## rhombohedral Rh4CoSi2 (space group R-3m), uud state
HLE17 results
magnetization M: 0.12 μ_B/atom